{"formula": "CH2NCH2/Cu(111) adsorption system", "xc": "RPBE//rev-vdW-DF2", "remark": "the same calculation in rev-vdW-DF2 missed its lab check", "formation energy (against CH4(g), NH3(g) and H2(g)) [eV]": 4.29}
{"formula": "α-Ga2O3", "case": "substitutional silicon on the gallium site, in the q = +1 charge state", "xc": "PBEsol", "distance from Si to O (the 3 nearest O) [Å]": 1.78, "stretching force constant between Si and O (the 3 nearest O) [eV/Å²]": 5.9, "distance from Si to O (the 4th to 6th nearest O) [Å]": 1.90, "stretching force constant between Si and O (the 4th to 6th nearest O) [eV/Å²]": 0.8}
{"formula": "a free-standing (001) film of 6 cation layers cut from polar orthorhombic (Pca21) HfO2", "case": "polar axis c, 1×2 cell, with 1 × (OH⁻ added on the positive face and H⁺ added on the negative face) per 52 Å² cell", "xc": "r2SCAN+rVV10", "remark": "not checked against measurements", "mean bond length of OH bound to 2 cations (at the polarization's positive face) [Å]": 2.14, "mean Bader charge of OH bound to 2 cations (at the polarization's positive face) [e]": -0.66}
{"formula": "the reaction CH3C* → CH2C* + H* on Si-terminated C54-TiSi2(111)", "xc": "optB88-vdW//rev-vdW-DF2", "remark": "the same calculation in rev-vdW-DF2 missed its lab check", "activation barrier from the adsorbed reactant [eV]": 0.65}
{"formula": "the reaction Al(CH3CH(CH2)CH3)3Cl* + Ti(N(CH3)2)2Cl* → Ti(CH3CH(CH2)CH3)(N(CH3)2)2Cl* + Al(CH3CH(CH2)CH3)2Cl* on Al-terminated γ-TiAl(110)", "xc": "optB88-vdW//rev-vdW-DF2", "remark": "the same calculation in rev-vdW-DF2 missed its lab check; a lower minimum lies just before the saddle", "activation barrier from the separately adsorbed reactants [eV]": 1.56}
{"formula": "4H-polytype SiC, (0001) surface with bilayer steps, remaining dangling bonds terminated by H", "case": "reaction C2H2(g) → C2H2* (addition to dangling bonds; one C atom bonds to each site) at two neighbouring atoms of a step's edge (bare C and bare C), surface supercell of 2.62 nm²", "xc": "transition-state theory on ωB97M-V//r2SCAN+rVV10", "remark": "r2SCAN+rVV10 missed its lab check on barriers; a spin crossing wasn't calculated", "log10 of the rate of crossing the barrier in s⁻¹ (from the gas at 1 Torr, per free site, 1100 °C)": 2.4, "log10 of the rate of crossing the barrier in s⁻¹ (from the gas at 1 Torr, per free site, 1350 °C)": 2.7, "log10 of the rate of crossing the barrier in s⁻¹ (from the gas at 1 Torr, per free site, 1600 °C)": 2.9}
{"formula": "Pt(111)/w-Al0.67Sc0.33N(0001)/Pt(111) capacitor in short circuit", "case": "single-domain ordered-alloy slab with 8 cation planes, minority cations forming zigzag chains, fcc platinum strained to fit the slab, atomically abrupt interfaces", "xc": "LDA on r2SCAN+rVV10 geometries", "remark": "not checked against measurements", "out-of-plane electric field in the film (negative if it opposes the polarization) [MV/cm]": 1.8}
{"formula": "Sn-alloyed polar Pca2₁ HfO2 with Sn on 12.5% of cation sites", "case": "cell and ions relaxed to zero stress, single Hf28Sn4O64 SQS cell", "xc": "PBEsol", "mean static permittivity (at fixed strain)": 22.3, "static permittivity along the long axis a (at fixed strain)": 19.3, "static permittivity along b (at fixed strain)": 24.2, "static permittivity along the polar axis c (at fixed strain)": 23.4}
{"formula": "hexagonal La2O3", "sg": "P-3m1", "case": "substitutional aluminum on the lanthanum site, net spin moment: 1 μB for charge +1, 0 μB for charge 0", "xc": "HISS", "remark": "such values missed their lab check", "emission width at 0 K (electron capture at charge +1) [eV]": 0.49}
{"formula": "first intermediate in the aqueous cleavage of the Si-N bond of Si(NHSiH3)2(NH2)-NH2 (a cluster model of silicon nitride) by F⁻", "case": "3 further explicit waters, etchant at 1 mol/L, associative path; at this point: adduct", "xc": "ωB97M-V/SMD//B3LYP-D4", "Si-N Wiberg bond order (bond to the leaving group)": 0.70, "intrinsic atomic orbital charge on the central Si [e]": 1.72, "intrinsic atomic orbital charge on the leaving N [e]": -0.98, "Si-F Wiberg bond order (new bond)": 0.34}
{"formula": "a free-standing (211) film of 5 cation layers cut from antipolar orthorhombic (Pbca) ZrO2", "case": "indexed on a 10.1 × 5.3 × 5.1 Å cell, with 4 H2O taken up on each face per 91 Å² cell", "xc": "r2SCAN on r2SCAN+rVV10 geometries", "remark": "the same calculation in r2SCAN+rVV10 missed its lab check", "surface energy (mean of both faces, relative to the crystal and free H2O at 0 K) [J/m2]": 0.30, "energy change from the bare film (per H2O taken up, negative if favorable) [eV]": -1.334}
{"formula": "a-InGaZnO (In:Ga:Zn = 1:1:2)", "case": "Zn atom (bonded to 4 O; 2.46 Å from the defect) at an O vacancy holding one H (charge +1; as H on metal; the missing O was bonded to 2 In and 2 Zn; nearest metals Zn at 1.8 Å, In at 2.1 Å, In at 2.3 Å, Zn at 2.5 Å and In at 3.1 Å)", "xc": "r2SCAN", "remark": "not checked against measurements; a learned potential made the glass; without the cell's charged background, about 0.2 eV higher per unit of positive charge; with the core hole its sign may differ", "initial-state Zn 1s binding-energy shift (relative to its element's mean in the defect-free film) [eV]": 0.57, "initial-state Zn 1s binding-energy shift (relative to the same atom without the defect) [eV]": -0.06}
{"formula": "gas-phase dissociative ionization e⁻ + Ru(allyl)Cl(CO)2 → Ru(allyl)Cl(CO)⁺ + CO + 2 e⁻", "xc": "ωB97M-V//ωB97X-D3(BJ)", "remark": "not checked against measurements", "thermochemical threshold energy at 0 K [eV]": 9.28}
{"formula": "exchange reaction GeCl4(g) + AlH3(g) → GeHCl3(g) + AlH2Cl(g)", "xc": "PW6B95-D3(BJ)//ωB97X-D3(BJ)", "remark": "not checked against measurements", "reaction enthalpy at 298 K [kJ/mol]": -104.6}
{"formula": "amorphous In-Ga-Zn oxide (In:Ga:Zn = 2:1:2)", "case": "Zn atom (with a share of the trapped electrons; neighbours O at 1.98 and 2.07 Å; nearest metal Zn at 2.41 Å; 2.55 Å from the defect) at an O vacancy holding one H (charge -1; as H on metal; the missing O was bonded to 2 In and 2 Zn; nearest metals In at 2.2 Å, In at 2.2 Å, Zn at 2.5 Å, Zn at 2.9 Å and Zn at 3.0 Å)", "xc": "HSE06 ΔSCF on r2SCAN geometries", "remark": "not checked against measurements; a learned potential made the glass; it may ionize in a larger cell; metals trap two of the electrons, and in HSE06 such forms are almost never as stable as charge +1; includes a lasting rearrangement of the glass; without the cell's charged background, about 0.2 eV higher per unit of positive charge", "core-level Zn 2p binding-energy shift (relative to its element's mean in the defect-free film) [eV]": 0.14}
{"formula": "reactant complex for gas-phase abstraction from ZnCl2 by SiH3 to give ZnCl and SiH3Cl", "case": "multiplicity: doublet", "xc": "ωB97X-D3(BJ)", "Zn-Cl distance (bond that the reaction breaks) [Å]": 2.13, "Zn-Cl Mayer bond order (bond that the reaction breaks)": 1.02, "Si-Cl distance (bond that the reaction forms) [Å]": 3.47, "Si-Cl Mayer bond order (bond that the reaction forms)": 0.05}